{"compound": "In₂AlP₂Sb", "space_group": "P-3m1", "method": "PBEsol", "volume [Å³ per atom]": 21.1}